1. 4H-CSi, C-site Sn, 4H polytype, C(h) site, q = +2, no phonon-carrier scattering, defect concentration 1×10²⁰ cm⁻³: PBEsol (partly with r2SCAN force constants) + T-matrix and Boltzmann transport (remark: the same calculation in r2SCAN missed its lab check on dopants that give free carriers; the defect's scattering is probably a little low; rough, as its electronic state depends on the k-points; the force constants are rough; sensitive to a small gap between the defect's levels) mean phonon-defect scattering rate from the force-constant change alone (2 THz) 2.8 ns⁻¹, mean phonon-defect scattering rate from the force-constant change alone (3 THz) 19 ns⁻¹, mean phonon-defect scattering rate from the force-constant change alone (4 THz) 93 ns⁻¹, mean phonon-defect scattering rate from the force-constant change alone (6 THz) 300 ns⁻¹, mean phonon-defect scattering rate from the force-constant change alone (8 THz) 190 ns⁻¹, mean phonon-defect scattering rate from the force-constant change alone (12 THz) 140 ns⁻¹
2. amorphous multicomponent oxide with In, Ga and Zn cations in a mole ratio of 10:1:1, O atom (neighbours In at 2.04 Å (which has 5 O), In at 2.14 Å (5 O), In at 2.17 Å (6 O)), defect-free, melt-quenched sample 4, broadened by 1 eV, energy scale aligned to the experimental peak of ZnO: LAK with a full core hole on r2SCAN geometries (remark: not checked against measurements; a learned potential made the glass) peak cross-section of the O K-edge absorption (1st of 3 peaks) 1.03 Mb, peak cross-section of the O K-edge absorption (2nd of 3 peaks) 0.73 Mb, peak cross-section of the O K-edge absorption (3rd of 3 peaks) 0.37 Mb
3. GaInO₄Zn (P2/m), In-site W neighboring a Zn monovacancy, Ga and Zn ordered in rows, charge +2, spin 1/2, on the In site with 6 O at a mean 2.19 Å, about C1 symmetry, nucleus: W with 7 O at 1.80 to 2.38 Å, part of the defect, 4.26 Å from the atom with the most spin: r2SCAN on HSE06 geometries (remark: transition-metal guests' couplings missed their lab check; not fully relaxed; the isotropic part lacks core polarization; in a test radical the isotropic part was over 25% off the all-electron value) axial ¹⁸³W hyperfine coupling b (A∥ = a + 2b) -0.04 MHz
4. adsorbed CH₃C on the (101̄5) surface of ruthenium, simulation cell of 1.35 nm² in the surface plane: rev-vdW-DF2 work function (0.7 per nm²) 4.70 eV, mean Bader charge per adsorbate (0.7 per nm²) -0.53 e, work function (3.0 per nm²) 4.22 eV, mean Bader charge per adsorbate (3.0 per nm²) -0.53 e, work function (4.4 per nm²) 3.98 eV, mean Bader charge per adsorbate (4.4 per nm²) -0.50 e
5. amorphous multicomponent oxide with In, Ga and Zn cations in a mole ratio of 3:1:2, O atom (bonded to 2 In and 2 Zn at 1.96 to 2.31 Å), non-defective cell, melt-quench realization 1: r2SCAN with semicore states (remark: such values missed their lab check; a learned potential made the glass; the sign means little, as η is near 1) quadrupole coupling C_Q of ¹⁷O -3.10 MHz
6. [Sn(C₂H₈NO)(OH)(H₂O)₂]²⁺(aq), seesaw, singlet, ligand bound by 1 alcohol OH, protonated at amine N and coordinated alcohol O; ligand, in any protonation state: ethanolamine: ωB97M-V/SMD//B3LYP-D4 with 12 explicit outer waters total intrinsic atomic orbital charge on the outer waters 0.45 e
7. gas-phase dissociation EtCpH⁺ → C7H9 (SMILES C[CH]C1=CC=CC1) + H⁺, parent molecule: 1-ethylcyclopentadiene: ωB97M-V//ωB97X-D3(BJ) (remark: not checked against measurements) dissociation energy at 0 K 9.02 eV
8. Mo(110) with a single adatom, reaction Mo(hfac)* → Mo(hfac)(g) at the added Mo atom (originally bonded to 4 Mo), lateral cell area of 1.75 nm²: r2SCAN+rVV10 (remark: not checked against measurements; a state may be metastable) desorption energy of the etch product 7.00 eV
9. the gas-phase dissociative ionization e⁻ + SiHF → SiH⁺ + F + 2 e⁻: B2GP-PLYP-D3(BJ)//ωB97X-D3(BJ) (remark: not checked against measurements) thermochemical threshold energy at 0 K 13.97 eV
10. BaAu2Sb2 (P21/m), r2SCAN structure, axes b < a < c: r2SCAN + Boltzmann transport with a constant mean free path (remark: this method missed its lab check; without dispersion, so weakly bound layers or chains may lie too far apart; so anisotropic that a polycrystal's value can lie far from the mean) ordinary weak-field Hall coefficient at 295 K (negative if electron-like) (averaged over directions) 3.42 ×10⁻¹⁰ m³/C
11. hydroxylated monoclinic HfO₂(1̄11) with 2.3 terminal and 2.3 bridging OH/nm², reaction O-Hf(C5H5)(NMe2)2* + O3 → O-Hf(C5H5)(NMe2)(NMeCH2-OOOH)* (oxidant's insertion; following O-H* + HfCp(NMe2)3 → O-Hf(C5H5)(NMe2)2* + HNMe2; the grafted Hf is bonded to two O of the surface), 1.31 nm² slab cell: HSE06-D3(BJ)//r2SCAN+rVV10 (remark: not checked against measurements; a barrierless path may exist; a higher saddle may lie on the way; an electron probably moves on adsorption; one determinant describes ozone poorly; the surface has already gained unpaired spins) activation barrier (from the adsorbed state) 1.24 eV
12. the gas-phase ion-pair formation e⁻ + AlH(SiMe3) → Al(SiMe3)⁺ + H⁻ + e⁻: ωB97M-V//ωB97X-D3(BJ) (remark: not checked against measurements) thermochemical threshold energy at 0 K 7.93 eV
13. Rh₂Si (Pnma), vacancies created by randomly removing Si atoms, 6.2 defects per 100 lattice sites, i.e. 19% of the Si sublattice: DFT-PBEsol (remark: the perfect host distorts too) density of states at the Fermi level 0.74 states/(eV atom)
14. the gas-phase dissociative electron attachment e⁻ + Si(SiH3)Cl → SiCl⁻ + SiH3: B2GP-PLYP-D3(BJ)//ωB97X-D3(BJ) (remark: not checked against measurements) thermochemical threshold energy at 0 K 1.22 eV
15. reaction cyclo[C(CH2CH3)CH2CH2CHCH]* → EtCpH* + H* on Si-terminated NiSi2(111), EtCpH: 1-ethylcyclopentadiene: harmonic transition-state theory on r2SCAN+rVV10//rev-vdW-DF2 (remark: the same calculation in rev-vdW-DF2 missed its lab check on barriers; the barrier may be too low, as DFT didn't follow the whole path) log10 of the forward rate constant in s⁻¹ (200 °C) 1.3, log10 of the forward rate constant in s⁻¹ (300 °C) 3.3, log10 of the forward rate constant in s⁻¹ (400 °C) 4.7, log10 of the backward rate constant in s⁻¹ (300 °C, per site at unit coverages) 4.7
16. TiNCl on N/Ti-terminated TiN(100): rev-vdW-DF2 shortest bond from adsorbate Ti to surface N 1.93 Å, shortest bond from adsorbate Ti to surface Ti 2.74 Å, shortest bond from adsorbate Cl to surface Ti 2.69 Å, shortest bond from adsorbate N to surface Ti 1.84 Å, Ti-Cl bond length within the adsorbate 2.39 Å, Ti-N bond length within the adsorbate 1.78 Å
17. SeZn (F4̄3m), 1/2[11̄0](111) slip, shuffle-type slip, 10×10²⁰ h⁺/cm³ of free carriers: HSE06 on r2SCAN geometries (remark: not checked against measurements) unstable stacking fault energy (relaxed only along the normal) 793 mJ/m²
18. (2,4-dimethylpentadienyl)(ethylcyclopentadienyl)ruthenium adsorbed on hydroxylated α-Al2O3(0001), with 15.3 bridging OH per nm², coverage 0.73 per nm², intact: ωB97M-V//r2SCAN+rVV10 (remark: not checked against measurements) adsorption energy (negative if bound) -1.14 eV
19. adsorbate-free Si(001)-(2×1) with one Sn atom immediately below the reaction site, reaction SiH4(g) → SiH3* + H* (dissociative adsorption) at the two atoms of one dimer (bare Si and bare Si), 2.36 nm² slab cell: transition-state theory on RPBE//r2SCAN+rVV10 (remark: r2SCAN+rVV10 missed its lab check on barriers) log10 of the rate of crossing the barrier in s⁻¹ (from the gas at 1 Torr, per free site, 400 °C) -0.1, log10 of the rate of crossing the barrier in s⁻¹ (from the gas at 1 Torr, per free site, 600 °C) 0.6, log10 of the rate of crossing the barrier in s⁻¹ (from the gas at 1 Torr, per free site, 800 °C) 1.1, log10 of the rate of crossing the barrier in s⁻¹ (from the gas at 1 Torr, per free site, 1000 °C) 1.5
20. 5-layer stack of H-MoTe2 in AbA BcB AbA BcB AbA stacking, registry given bottom first, anions in caps: DFT (LDA) (remark: not checked against measurements) spacing between the facing atomic planes of layers 1 and 2 (from the bottom) 3.331 Å, spacing between the facing atomic planes of layers 2 and 3 (from the bottom) 3.343 Å, spacing between the facing atomic planes of layers 3 and 4 (from the bottom) 3.343 Å, spacing between the facing atomic planes of layers 4 and 5 (from the bottom) 3.331 Å
21. Al₂Cu (I4/mcm), interstitial He (Heᵢ) diffusion: PBEsol on rescaled r2SCAN geometries (remark: not checked against measurements) migration barrier for diffusion in three dimensions (without zero-point energy) 0.94 eV, migration barrier for diffusion in three dimensions (with zero-point energy from r2SCAN) 0.93 eV
22. Zn–Kr pair (neutral atoms, isolated), lowest state found, head-on (180° c.m. scattering), c.m. energies: scalar-relativistic r2SCAN (remark: not checked against measurements) distance of closest approach (at 1 eV) 2.396 Å, distance of closest approach (at 3 eV) 2.009 Å, distance of closest approach (at 10 eV) 1.636 Å, distance of closest approach (at 30 eV) 1.339 Å, distance of closest approach (at 100 eV) 1.041 Å, distance of closest approach (at 300 eV) 0.811 Å
23. SiMe2(NMe2)2 adsorbed on bare Si0.5Ge0.5(100), with buckled dimers (p(2×2)), molecular adsorption, coverage 0.82 nm⁻²: r2SCAN+rVV10 (remark: this method missed its lab check; one random arrangement of the alloy; at best metastable, as a reacted form is lower in r2SCAN+rVV10) adsorption energy (negative if bound) -1.72 eV
24. bare Cu(111) surface, reacted HI (split into I (on Cu) and H (on Cu)), adsorbate coverage of 1.14 per nm²: r2SCAN on r2SCAN+rVV10 geometries (remark: other products may be lower) work function with the adsorbate 4.75 eV
25. gas-phase dissociation nPrSH → C2H5 + CH2SH, parent molecule: 1-propanethiol: r2SCAN-D4//ωB97X-D3(BJ) (remark: not checked against measurements) bond dissociation energy at 0 K 3.08 eV
26. the gas-phase dissociation Rh(CO)4⁺ → Rh(CO)3⁺ + CO: ωB97M-V//ωB97X-D3(BJ) (remark: not checked against measurements; far from the other functionals) dissociation energy at 0 K 1.68 eV
27. B1 NZr, Zr-site Mo: DFT-PBEsol (remark: not checked against measurements) isotropic principal value of the elastic dipole (positive if it expands the crystal) -6.7 eV
28. beta-N₄Si₃ (P6₃/m), Si-site B neighboring Si-site C, charge 0, spin 1/2, about C1 symmetry, nucleus: Si with 4 N at 1.72 to 1.73 Å, 1.72 Å from the atom with the most spin, the lower in isotropic coupling's size of 2 such: DFT-HSE06 (remark: the isotropic part lacks core polarization) principal ²⁹Si hyperfine value (smallest in size) 29.3 MHz, principal ²⁹Si hyperfine value (middle in size) 30.4 MHz, principal ²⁹Si hyperfine value (largest in size) 31.9 MHz
29. polar Pca2₁ HfO₂ containing Mg on 3.12% of cation sites together with compensating O-site vacancies on 1.56% of O sites, (111) thin film, +1% epitaxial strain, one Hf₃₁MgO₆₃ SQS supercell, lowest unconstrained path found for ferroelectric switching of 32 f.u.: r2SCAN+rVV10 (remark: not checked against measurements) switching barrier 56.2 meV per formula unit
30. B₂Mo₅Si (T2), crystal structure from r2SCAN: r2SCAN + spin-orbit coupling + Boltzmann transport with a constant mean free path (remark: the same calculation in r2SCAN missed its lab check) apparent carrier density from the size of the mean Hall coefficient at 295 K 14.0 ×10²² cm⁻³, Hall mobility at 295 K per nm of mean free path 0.423 cm²/(V s)
31. AlIr (Pm3̄m), glide by [001] on the (110) slip plane, εzz = −3% (z ∥ plane normal), enthalpy at the corresponding fixed σzz: PBEsol on r2SCAN geometries (remark: not checked against measurements) unstable stacking fault energy (relaxed only along the normal) 2441 mJ/m²
32. reaction SeCl(NCO)(g) + e⁻ → SeCl⁻(g) + NCO(g): ωB97M-V//ωB97X-D3(BJ) (remark: not checked against measurements) thermochemical threshold energy at 0 K 0.04 eV